Simulation summary

## tetragonal PbO, two-dimensional crystal, 3 layers
r2SCAN results
ionization potential: 4.36 eV

## Ba2InBi (space group Amm2)
PBE results
formation energy: -0.68 eV/atom

## CrCTe(100) (space group #31), 5.1 Å film
AM05 results
density of states within about 0.2 eV of the Fermi level: 0.388 states/eV per atom
spin polarisation near the Fermi level: 63.68 %
largest spin moment on one atom: 2.356 μB

## TaNbW2CN3 (space group P4mm)
revTPSS results
density of states within about 0.4 eV of the Fermi level: 0.361 states/eV per atom

## Cs$_5$KCl$_6$ (space group #12)
LDA results
electron effective mass: 0.48 m_e

## Ti3NbC2 (space group Imm2), Ta substituting for Ti (site 2 of 3), 16.7% Ta
WC results
density of states within about 0.4 eV of the Fermi level: 0.672 states/eV per atom

## InBi (space group P4/nmm), (100) surface, 9.8 Å film
PBEsol results
surface energy: 0.49 J/m2

## CsSrBr$_2$Cl (space group #6)
rev-vdW-DF2 results
formation energy: -2.35 eV/atom

## loellingite FeAs$_2$(010), 18.0 Å film
MS2 results
remark: doubtful
electron affinity: 4.92 eV

## Fe$_2$Ni$_3$ (space group #12)
MACE-MPA-0 (machine-learned potential) results
remark: without LO-TO splitting
highest zone-center phonon: 249 cm-1

## Ge5Si2C (space group P3m1), neutral Ge vacancy (site 3 of 5), 32-atom cell
GFN1-xTB (tight binding) results
density of states within about 0.4 eV of the Fermi level: 0.267 states/eV per atom

## InGa5Se6 (space group Cm)
r2SCAN+D3(BJ) results
hole mass (harmonic mean over directions): 0.297 m_e

## LiAg$_2$Cd(110) (space group #225), 6.9 Å film
r2SCAN+D4 results
calculated band gap: 0.00 eV

## wurtzite AlN, point defect N$_\text{i}^{0}$, 36-atom cell
PBE results
net spin moment of the cell: 1 μB
largest spin moment on one atom: 0.391 μB

## GaAlO$_3$(11$\bar{2}$0) (space group #161), 9.9 Å film
PBEsol+D3 results
ionization potential: 7.08 eV

## Pb$_2$Sc$_2$Se$_5$ (space group #164), point defect Cl$_\text{Se}$ (next to 3 Sc), 1 in 20
LDA results
remark: doubtful
net spin moment of the cell: 0.000 μB
largest spin moment on one atom: 0.000 μB